Calculated properties

formula  method  remark  result
single Ni adatom on a monolayer of Ni adopting the in-plane lattice of Ru(0001)  RPBE  not checked against measurements; it's partly embedded in the top layer; the added element's arrangement is assumed  hopping barrier along the easiest diffusion direction 0.106 eV; barrier for replacement of a surface-layer atom by the adatom (exchange process) 0.399 eV
Mo monomer on Ir(110)  r2SCAN+rVV10  this method missed its lab check on barriers; the program warned about an electronic state; the slab's magnetism may be an artefact  hopping barrier along the easiest diffusion direction 0.799 eV; ΔE$_{hop}$, second easiest direction 1.661 eV; barrier for replacement of a surface-layer atom by the adatom (exchange process) 0.890 eV
single W adatom on the W_0.75Ru_0.25 surface alloy on W(110) (alloyed in the top layer only)  r2SCAN+rVV10  not checked against measurements; the added element's arrangement is assumed  hopping barrier along the easiest diffusion direction 1.298 eV
single F adatom on clean Si(100)-p(2×2) with buckled dimers  r2SCAN+rVV10  this method missed its lab check on barriers; may depend on the cell and k-mesh  hopping barrier along the easiest diffusion direction 1.905 eV
single Ge adatom on bare Ge(100), with buckled dimers (p(2×2))  rev-vdW-DF2  the same calculation in r2SCAN+rVV10 missed its lab check on barriers  hopping barrier along the easiest diffusion direction 0.503 eV; ΔE$_{hop}$, second easiest direction 0.811 eV
individual ruthenium atom adsorbed on the (0001) surface of titanium under an equibiaxial compressive strain of 1.5%  RPBE  not checked against measurements  hopping barrier along the easiest diffusion direction 0.267 eV
a single Cu adatom on Ta(110) with Au in a quarter of its top layer  DFT (PBEsol)  not checked against measurements; the added element's arrangement is assumed  hopping barrier along the easiest diffusion direction 0.511 eV; barrier for replacement of a surface-layer atom by the adatom (exchange process) 1.015 eV
single Mo adatom on fcc Co(111)  RPBE  the same calculation in r2SCAN+rVV10 missed its lab check on barriers  hopping barrier along the easiest diffusion direction 0.343 eV
single Ru adatom on Ir-substituted Mo(110) (Ir in 1/4 of the top layer)  RPBE  not checked against measurements; the added element's arrangement is assumed  hopping barrier along the easiest diffusion direction 0.812 eV
a single Ru adatom on one layer of pseudomorphic Ir on Cu(111)  r2SCAN+rVV10  not checked against measurements; a lower route may have been missed; functionals disagree on its spin; the added element's arrangement is assumed  hopping barrier along the easiest diffusion direction 0.570 eV
a single Ru adatom on Ag(100)  DFT (PBEsol)  the same calculation in r2SCAN+rVV10 missed its lab check on barriers  hopping barrier along the easiest diffusion direction 1.004 eV; barrier for replacement of a surface-layer atom by the adatom (exchange process) 0.506 eV
W adatom on bare GaN(10-10)  DFT (PBEsol)  the same calculation in r2SCAN+rVV10 missed its lab check on barriers; the adatom is metastable, as it's lower once it enters or rearranges the surface; it may sink or react before it hops; assumes that the spin changes freely along the path; functionals disagree on its spin  hopping barrier along the easiest diffusion direction 1.531 eV; ΔE$_{hop}$, second easiest direction 3.691 eV
single Rh adatom on the Rh_0.75Zn_0.25 surface alloy on Rh(111) (alloyed in the top layer only)  RPBE  not checked against measurements; the added element's arrangement is assumed  hopping barrier along the easiest diffusion direction 0.381 eV
single Cu atom adsorbed on monolayer 1T-PtSe$_2$  r2SCAN+rVV10  this method missed its lab check on barriers; may depend on the cell and k-mesh  hopping barrier along the easiest diffusion direction 0.191 eV
adsorbed Sn monomer on clean θ-TaN(0001) (Ta-terminated)  r2SCAN+rVV10  this method missed its lab check on barriers; the program warned about an electronic state; the slab's magnetism may be an artefact  hopping barrier along the easiest diffusion direction 0.187 eV
single Mo atom adsorbed on monolayer 1T-SnS$_2$  rev-vdW-DF2  the same calculation in r2SCAN+rVV10 missed its lab check on barriers; functionals disagree on its spin  hopping barrier along the easiest diffusion direction 1.724 eV
adsorbed Si monomer on the clean (001) surface of beta-Mo$_2$N  RPBE  the same calculation in r2SCAN+rVV10 missed its lab check on barriers  hopping barrier along the easiest diffusion direction 1.398 eV
a single Nb adatom on graphene  r2SCAN+rVV10  this method missed its lab check on barriers; functionals disagree on its spin  hopping barrier along the easiest diffusion direction 0.219 eV
Cu adatom on bare TiN(100)  RPBE  the same calculation in r2SCAN+rVV10 missed its lab check on barriers; the program warned about an electronic state  hopping barrier along the easiest diffusion direction 0.039 eV
Pt monomer on Pd(111)  RPBE  the same calculation in r2SCAN+rVV10 missed its lab check on barriers; the slab's magnetism may be an artefact  hopping barrier along the easiest diffusion direction 0.136 eV